First-principles data

formula & system & method & remark & segregation energy at the most stable site, relative to a substitutional site in bulk Cu (negative = favorable segregation) [eV] \\
\hline
aluminum at the Σ27 (115)[1$\bar{1}$0] symmetric tilt boundary in face-centered cubic copper & one solute atom per 1.00 nm² & r2SCAN meta-GGA & this method missed its lab check & -0.12 \\